DFT results

* α-alumina in R-3c, #167, Ge_Al, charge state -3, off-center Ge, free-carrier scattering neglected, defect concentration 1×10²⁰ cm⁻³: PBEsol (partly with r2SCAN force constants) + T-matrix and Boltzmann transport (remark: the same calculation in r2SCAN missed its lab check on dopants that give free carriers; the defect's scattering is probably a little low; may not be converged in the phonon mesh) lattice thermal conductivity at 300 K (perpendicular to c) 21.0 W/(m K), lattice thermal conductivity at 300 K (along c) 20.5 W/(m K)
* diamond cubic silicon in Fd-3m, #227, B_Si, defects of charge -1, ignoring scattering from mobile carriers: HSE06 (partly with r2SCAN force constants) + T-matrix and Boltzmann transport (remark: the same calculation in r2SCAN missed its lab check on dopants that give free carriers) lattice thermal conductivity at 300 K (1e17 defects/cm³) 174 W/(m K), lattice thermal conductivity at 300 K (1e18 defects/cm³) 173 W/(m K), lattice thermal conductivity at 300 K (1e19 defects/cm³) 167 W/(m K), lattice thermal conductivity at 300 K (1e20 defects/cm³) 136 W/(m K), lattice thermal conductivity at 300 K (1e21 defects/cm³) 79.4 W/(m K)
* 3C-silicon carbide, Pt_C, q = +1, 1 unpaired spin, defect density 1e20 cm⁻³, without phonon-carrier scattering: HSE06 (partly with r2SCAN force constants) + T-matrix and Boltzmann transport (remark: the same calculation in r2SCAN missed its lab check on dopants that give free carriers; the defect's scattering is probably a little low; leaves out scattering by the defect's spin or reorientation; from a small supercell, whose images affect the defect strongly) lattice thermal conductivity at 300 K (with only the defect's force-constant change) 275 W/(m K)
* diamond-cubic germanium in Fd-3m, #227, Mo_Ge, neutral defect with 2 unpaired electrons, concentration 1 × 10²⁰ cm⁻³: PBEsol (partly with r2SCAN force constants) + T-matrix and Boltzmann transport (remark: the same calculation in r2SCAN missed its lab check; leaves out scattering by the defect's spin or reorientation; from a small supercell, whose images affect the defect strongly; the host's gap nearly or wholly closes in this functional) lattice thermal conductivity at 300 K (with only the defect's mass change) 48.3 W/(m K), lattice thermal conductivity at 300 K (with only the defect's force-constant change) 31.7 W/(m K)
* diamond (carbon), Al_C, charge state -1, free-carrier scattering neglected, defect concentration 1 × 10²⁰ cm⁻³: HSE06 (partly with r2SCAN force constants) + T-matrix and Boltzmann transport (remark: the same calculation in r2SCAN missed its lab check on dopants that give free carriers) lattice thermal conductivity at 300 K (with only the defect's mass change) 1240 W/(m K), lattice thermal conductivity at 300 K (with only the defect's force-constant change) 1060 W/(m K)
* zinc-blende gallium arsenide, Sn_As, charge state -1, free-carrier scattering neglected, defect concentration 1 × 10²⁰ cm⁻³: PBEsol (partly with r2SCAN force constants) + T-matrix and Boltzmann transport (remark: the same calculation in r2SCAN missed its lab check on dopants that give free carriers; the defect's scattering is probably a little low) lattice thermal conductivity at 300 K (with only the defect's force-constant change) 29.3 W/(m K)
* B4 zinc oxide, Bi_Zn, charge state +1, free-carrier scattering neglected, defect concentration 1 × 10²⁰ cm⁻³: r2SCAN + T-matrix and Boltzmann transport (remark: this method missed its lab check on dopants that give free carriers; the defect's scattering is probably a little low) lattice thermal conductivity at 300 K (perpendicular to c) 22.4 W/(m K), lattice thermal conductivity at 300 K (along c) 25.9 W/(m K)
* β-silicon nitride, Hf_Si, neutral defect, directionally averaged: PBEsol (partly with r2SCAN force constants) + T-matrix and Boltzmann transport (remark: the same calculation in r2SCAN missed its lab check; rough, as it's largely extrapolated to long waves; this method makes the pure crystal's conductivity far too high) lattice thermal conductivity at 300 K (1e21 defects/cm³) 14.1 W/(m K)